r2SCAN+rVV10 predicts that a sheet of HfSn2S4Se2 (C2/m) (2 layers) has an electron band mass of 0.63 mₑ. r2SCAN meta-GGA gives hexagonal GdPd2Ga3 (P6/mmm) a B0 of 122 GPa. r2SCAN meta-GGA gives a (11-20)-oriented rhombohedral SrIrNiZn surface (R3m) (slab thickness = 6.3 Å) a work function Φ of 3.71 eV. r2SCAN meta-GGA gives Mn3Si4 (I4/mmm) a calculated band-gap energy of 0.00 eV. GGA-PBEsol gives a (10-10)-oriented hexagonal MnFeAs surface (P-62m) (slab thickness = 5.4 Å) a work function Φ of 4.41 eV. GGA-PBEsol gives GaAlBSb3 (Cm) an E_form of 0.16 eV/atom. r2SCAN meta-GGA gives a Ge_Sb center (site 3 of 3) in orthorhombic In3Ga2Sb5 (F222) (1 out of 15) an energy of substitution of 0.85 eV. rMS-RPBEl predicts that V4C2PS (P-6m2) (remark: doubtful: it includes the strain energy of another functional's geometry) has an E_form of -0.69 eV/atom. GGA-PBEsol gives Zn substituting for Pt in PtPd3P (C2/m) (1 in 6) an energy of substitution of -0.19 eV. GGA-PBEsol gives monoclinic Ti4CoAl3 (Cm) a density of states within about 0.2 eV of the Fermi energy of 0.954 states/eV per atom. PET-OMat-S (machine-learned potential) gives Bi substituting for Ir (site 2 of 2) in TaIr (Pmma) (1 in 12) an energy of substitution of 3.42 eV. GGA-PBEsol gives a (010)-oriented orthorhombic PtAu4Ag surface (Cmc21) (slab thickness = 14.8 Å) (remark: doubtful: this method may have relaxed the cell to another structure than the given one) a surface energy γ of 1.23 J m-2.